Computed values

crystal & symmetry & method & result \\
\hline
ZnCuZrSc & P4mm, no. 99 & r2SCAN+D3(BJ) & net spin moment 0.3 μB per atom \\
ZnGaInO4 & R3m, no. 160 & PET-OMat-S (machine-learned potential) & volume per atom 12 Å³ per atom \\
ZnAuIrZr & I-4m2, no. 119 & PBEsol & theoretical bandgap 0.0 eV \\
CuBOSe & Cc, no. 9 & PBEsol & theoretical bandgap 0.8 eV \\